Compound & Symmetry & Theory & Elastic tensor component C$_{33}$ [GPa] & Elastic tensor component C$_{44}$ [GPa] & ν$_H$ & Isotropic aggregate V$_P$ [km/s] & Shear sound speed (polycrystalline) [km/s] & Debye temperature from elastic constants [K] \\
\hline
zirconium titanium nickel germanide ZrTiNi$_2$Ge$_4$ & P4mm & GGA-PBEsol & 194.4 & 95.27 & 0.262 & 5.586 & 3.172 & 425.9 \\